ordered Ba₀.₅Ca₀.₅Y₂O₄ in F4̄3m, cubic
functional: BEEF-vdW
conduction-band effective mass: 0.47 m₀

H₄SnNBr₃ in R3, rhombohedral
functional: sX-LDA
conduction-band effective mass: 0.37 m₀

InAl₂PAs₂ in I4̄m2, tetragonal
functional: mBJ
conduction-band effective mass: 0.18 m₀

Cu₂CoBr₄ in I4̄2m, tetragonal
functional: BEEF-vdW
remark: doubtful
conduction-band effective mass: 3.64 m₀

BeZn₃SeTe₂S in Pmm2, orthorhombic
functional: r²SCAN+D3(BJ)
conduction-band effective mass: 0.21 m₀

SrPbZnO2ICl in Cm
functional: r2SCAN
conduction-band effective mass: 0.73 m₀

K₃AlGa₂Sb₃H₃ in Cm, monoclinic
functional: r2SCAN
conduction-band effective mass: 0.12 m₀

Cd₃Al₃Sb₂AsSe₃ in Cm, monoclinic
functional: PBEsol
conduction-band effective mass: 0.08 m₀

chalcopyrite NaPN₂ in I4̄2d, tetragonal
functional: PBEsol
conduction-band effective mass: 0.88 m₀

GaPbO₃ in P3̄1m, trigonal
functional: TASK
conduction-band effective mass: 0.12 m₀

BeZn₅Se₆ in P3m1, trigonal
functional: r2SCAN
conduction-band effective mass: 0.15 m₀

BAl₄As₄Sb in Imm2, orthorhombic
functional: r2SCAN
conduction-band effective mass: 0.24 m₀

Cs₂Ag₂TiSe₄ in C222, orthorhombic
functional: r2SCAN
conduction-band effective mass: 0.87 m₀

ordered Cs₀.₅K₀.₅NbO₃ in R3m, rhombohedral
functional: LDA
conduction-band effective mass: 1.43 m₀

BaSr3O3 in R3m
functional: PBEsol
conduction-band effective mass: 0.30 m₀

CsRbK₂OI₂ in I4mm, tetragonal
functional: HSE06
conduction-band effective mass: 0.36 m₀